Computed values

r²SCAN+rVV10 predicts that a (011)-oriented SO2Cl2 surface in Fdd2 has an E_surf of 0.17 J m⁻². r2SCAN gives Li2AlNbO4 in P6_3/mmc a density ρ of 4.67 g cm⁻³, an E_hull (compound itself excluded from the hull) of 10 meV atom⁻¹ and a crystal binding energy relative to isolated atoms of 5.85 eV/atom.